[r²SCAN+rVV10] Ru(0001), with a quarter layer of O in hcp hollows (2×2), surface Ru atom (bonded to 9 Ru, and to Cl of the adsorbate; 1.2 Å below the adsorbate-free surface's top heavy atom) beside intact adsorbed SiCl2, coverage 0.99 per nm² (remark: a bond of the surface opens): lower end of the Ru–Ru bond-length range = 2.58 Å, longest Ru–Ru bond = 2.75 Å, ruthenium–chlorine bond distance to the adsorbate = 2.55 Å